compound, space group, case, functional, result
Ag2MgSnS4, P-42m, -, r2SCAN, vibrational frequency with the highest IR intensity 328 cm⁻¹; band strength A of the most intense IR absorption 1159 km/mol; IR intensity summed over all modes 2118 km/mol; maximum polar-mode LO frequency ω_LO 370 cm⁻¹
Zn2AlCr3Se8, R-3m, -, r2SCAN, first moment of the normalized zinc partial phonon density of states 143 cm⁻¹; first moment of the normalized aluminum partial phonon density of states 263 cm⁻¹; first moment of the normalized chromium partial phonon density of states 229 cm⁻¹; first moment of the normalized selenium partial phonon density of states 163 cm⁻¹
C6H12MgO14P2, No. 2, -, HSE06, electronic contribution to the dielectric constant 2.47; refraction index 1.57; birefringence δ 0.164; reflectivity below the band gap 0.049; electronic part of the polarisability (α_el) 24.7 Å³ per formula unit
MoMg3N4, No. 31, free carriers (electrons), r2SCAN+SOC, Seebeck coefficient S at T = 600 K and doping concentration 1e+18 cm⁻³ -805 uV/K; Seebeck coefficient S at T = 600 K and doping concentration 1e+19 cm⁻³ -607 uV/K; Seebeck coefficient S at T = 600 K and doping concentration 1e+20 cm⁻³ -408 uV/K; Seebeck coefficient S at T = 600 K and doping concentration 1e+21 cm⁻³ -210 uV/K
MnPtTeO6, P-31c, at 300 K, r2SCAN+U, median mean free path of heat carriers 53 nm; median group velocity of heat-carrying phonons 2.8 km s⁻¹; τ_median of heat-conducting phonons 18 ps
VCu2KSe4, No. 40, -, r2SCAN, stiffness coefficient c11 39.1 GPa; stiffness coefficient c12 13.8 GPa; stiffness coefficient c13 11.1 GPa; stiffness coefficient c22 32.9 GPa; stiffness coefficient c23 15.2 GPa; stiffness coefficient c33 71.1 GPa
Al3K4Si3O12Cl, No. 218, -, r2SCAN, Fröhlich coupling constant α for electrons 2.67; polaron binding energy E_pol (electron) 164 meV; polaron mass for electrons 0.90 m_0; mean LO phonon frequency ω_LO 59 meV
Ag(C4H4N2)(NO2), No. 15, hole carriers, r2SCAN+SOC, Seebeck coefficient S at T = 600 K and doping concentration 1e+18 cm⁻³ 734 uV/K; Seebeck coefficient S at T = 600 K and doping concentration 1e+19 cm⁻³ 535 uV/K; Seebeck coefficient S at T = 600 K and doping concentration 1e+20 cm⁻³ 338 uV/K; Seebeck coefficient S at T = 600 K and doping concentration 1e+21 cm⁻³ 150 uV/K
LiZnN, F-43m, electrons, HSE06+SOC, max. power factor/τ (T = 300 K) 1.7 ×10¹⁰ W/(m K² s); max. power factor/τ (T = 600 K) 4.8 ×10¹⁰ W/(m K² s); max. power factor/τ (T = 900 K) 8.6 ×10¹⁰ W/(m K² s)
VAlCa2O5, No. 8, -, r2SCAN+U, mean onsite force constant of the calcium atoms 124 N/m; mean onsite force constant of the aluminum atoms 443 N/m; mean onsite force constant of the vanadium atoms 350 N/m; mean onsite force constant of the oxygen atoms 213 N/m
SrIrIn2, Cmcm, -, r2SCAN, rms vibrational amplitude of strontium along a single axis at T = 0 K 0.045 Å; rms vibrational amplitude of iridium along a single axis at T = 0 K 0.034 Å; rms vibrational amplitude of indium along a single axis at T = 0 K 0.039 Å
TmWO4Br, P-1, -, r2SCAN, electronic contribution to the dielectric constant 3.63; ionic dielectric constant 5.70; refraction index 1.91; birefringence δ 0.083; reflectivity below the band gap 0.097; electronic part of the polarisability (α_el) 13.6 Å³ per formula unit